At the r2SCAN+rVV10 level, the band of the rock of CH3 bonded to N (the 2nd highest in wavenumber of 4 such; one mode per cell) at the reacting site after the step O-H* + SiMe2(NMe2)2 → O-SiMe2(NMe2)* + HNMe2 on α-cristobalite SiO₂(101) with a single-silanol density of 4.9 nm⁻² (1.6 nm² per periodic cell) (remark: such values missed their lab check in r2SCAN+rVV10; the product may have lower forms) shows a harmonic wavenumber of 1181 cm-1.
At the PBEsol level, the band of the Si-C stretch of CH bonded to C and Si (mixed with the motion of the slab's own bonds; 2 modes per cell) at the reacting site after the step C2H2(g) → C2H2* (at the two atoms of one dimer (bare Si and bare Si)) on (2×1) Si(001) with H termination everywhere else (2.4 nm² per periodic cell) (remark: the product may have lower forms) shows a harmonic wavenumber (intensity-weighted mean) of 694 cm-1.